Computed values

At the PBEsol ΔSCF on r2SCAN+rVV10 geometries level, a surface Ga atom (bonded to 3 N, and to N of the adsorbate; 0.1 Å below the adsorbate-free surface's top heavy atom) beside intact adsorbed HNMe2 on GaN(10-10) (clean surface) (θ = 1.01 nm⁻²) (remark: its lab check passed, but had no case like this) shows a ΔBE(Ga 2p3/2) vs. the substrate peak of 0.21 eV.